First-principles data

| Formula | Symmetry | System | Functional | Remark | Vacuum work function [eV] |
|---|---|---|---|---|---|
| tetragonal Ca2RhN2(001) surface | No. 139 | 12.2 Å film | HSEsol | - | 2.5 |
| monoclinic TiSnS3Se | No. 8 | 2D form, 2 layers | rVV10 | doubtful | 6.2 |
| BaInP | Pnma | (100) surface, 11.4 Å film | SG4 | - | 3.3 |
| hexagonal Zr4SnC2Se(11-20) surface | No. 187 | 6.8 Å film | HSE03 | - | 3.2 |
| cubic NpSb(001) surface | No. 225 | 12.2 Å film | PBEsol+SOC | - | 4.1 |
| tetragonal ScTiNi2(110) surface | No. 123 | 8.5 Å film | r²SCAN | - | 3.6 |
| monoclinic Ti6RhNi5(100) surface | No. 12 | 12.7 Å film | r²SCAN | - | 4.0 |
| tetragonal Pd4As(101) surface | No. 114 | 7.6 Å film | TM | - | 4.5 |
| tetragonal Y5Sc4Rh4(110) surface | No. 87 | 8.3 Å film | r²SCAN | - | 2.9 |
| tetragonal LaAg2Al2(100) surface | No. 129 | 6.6 Å film | HSE | - | 3.5 |
| HfRhPtIn | I-4m2 | (100) surface, 4.2 Å film | r2SCAN+SOC | - | 4.2 |
| Fe3Al4 | I4/mmm | (100) surface, 5.9 Å film | HSE | doubtful: the cells may be in different spin or electronic states, so their differences needn't come from the stated change | 4.0 |
| ZrGa2Al | I-4m2 | (100) surface, 7.7 Å film | HISS | - | 4.4 |
| tetragonal ordered Hf0.75Zr0.25C(110) surface | No. 123 | 4.6 Å film | r2SCAN+rVV10+SOC | doubtful | 3.0 |
| rhombohedral NiB4(11-20) surface | No. 166 | 8.7 Å film | GGA-PBEsol | - | 5.3 |
| KPtF6 | - | (11-20) film, about 7 Å thick | AM05 | - | 8.2 |